## LaNiSn2 (Cmcm), +0.8% biaxial strain in the (001) plane
PET-OMat-S (machine-learned potential) results
energy relative to the unstrained cell: 1.157 meV/atom
mean in-plane stress, positive in tension: 0.971 GPa

## Fe3Co3PdNi5 (Pmm2), at 16 GPa
GGA-PBEsol results
density of states within about 0.4 eV of the Fermi level: 0.841 states/eV per atom
spin polarisation near the Fermi level: -38.88 %
largest spin moment on one atom: 2.723 μB

## BaCaCu2As2 (P-3m1)
r²SCAN results
density: 5.626 g/cm³
mean distance to the nearest neighbour: 2.718 Å
lattice constant a: 4.252 Å
lattice constant c: 8.565 Å
mean distance from the Cu site to its 3 nearest neighbours: 2.455 Å

## Ag2Ga2STe3 (P1), P1 chemical order, 58% hetero-pairs
PET-OMAD-S (machine-learned potential) results
volume: 27.7 Å³ per atom